First-principles data

Hg₃STe₂ (Imm2) by PET-MAD-S 1.6 (machine-learned potential) (remark: without LO-TO splitting) -> highest phonon wavenumber at q = 0 (without LO–TO splitting) 237 1/cm